Simulation summary

According to r2SCAN meta-GGA, B1 Hf6 Sn2 (P-62m) has a wavelength of the reflectance dip of 420 nm and a R at the reflectance dip of 37 %. At the r2SCAN meta-GGA level, Cu1 P1 Y2 (Amm2) shows a wavelength of the reflectance dip of 500 nm and a R at the reflectance dip of 33 %. At the r2SCAN meta-GGA level, Ga1 Pd1 Si2 Sr1 (I-4m2) shows a wavelength of the reflectance dip of 660 nm and a R at the reflectance dip of 46 %. At the r2SCAN meta-GGA level, Si1 Sr2 Zn3 (Fmmm) shows a wavelength of the reflectance dip of 420 nm and a R at the reflectance dip of 27 %.